Simulation summary

| Crystal | Space group | System | Method | Acoustic-phonon resistivity share ρ_ac/ρ for electrons (nearest 5%) [%] | HSE06 electron DOS effective mass [m_0] |
|---|---|---|---|---|---|
| In2TeS2 | I41md | carriers: electrons | PBEsol, with HSE06's band energies | 5 | 0.28 |